{"formula": "hexagonal Ge2Bi2Te5", "sg": "#164", "xc": "rVV10", "remark": "without LO-TO splitting", "maximum zone-center phonon frequency (no LO-TO splitting) [cm^-1]": 145}
{"formula": "Sc3As2Se", "sg": "#71", "xc": "r2SCAN", "remark": "without LO-TO splitting", "maximum zone-center phonon frequency (no LO-TO splitting) [cm^-1]": 254}
{"formula": "Y8Si5C", "sg": "I-4", "case": "+2.4% biaxial strain in the (001) plane, other dimensions held", "xc": "PET-OMat-S (machine-learned potential)", "remark": "without LO-TO splitting", "maximum zone-center phonon frequency (no LO-TO splitting) [cm^-1]": 341}
{"formula": "NbF2Cl2", "sg": "#13", "case": "at 4.5 GPa", "xc": "rVV10", "remark": "without LO-TO splitting", "maximum zone-center phonon frequency (no LO-TO splitting) [cm^-1]": 517}